{"formula": "PbCdTe2", "sg": "R-3m, rhombohedral", "case": "+1% equibiaxial strain in (11-20)", "xc": "PET-OMAD-S (machine-learned potential)", "atomic volume [Å3/atom]": 30.3}
{"formula": "Ga3SbAs2", "sg": "P3m1, trigonal", "xc": "DFT-PBE", "remark": "without LO-TO splitting", "ω_max(Γ) [cm-1]": 246}